Simulation summary

Task: estimate the GGA-PBEsol result for body-centered cubic Mo.
Answer: D(E) averaged from about 0.2 eV below to about 0.2 eV above EF 0.624 states/eV per atom and Fermi velocity averaged over the Fermi surface 7.882 10⁵ m/s

Q: What does HSE06@PBE give for a sheet of Sn3GeS4Se4 (P3m1) (1 layer)?
A: The computed minimum direct band gap is 1.190 eV.

Q: What does GGA-PBEsol give for the point defect Ag_Fe in MoSi2-type FeAl2 (11.1% Ag doping)?
A: The total magnetic moment per cell is 0.954 μB and the highest spin magnetic moment among all atomic sites is 0.284 μB.

Q: What does HSE03 give for ordered Hf0.5Zr0.5O2(001) (P2_1/c) (5.4 Å thin film)?
A: The conduction band minimum below the vacuum level is 2.83 eV.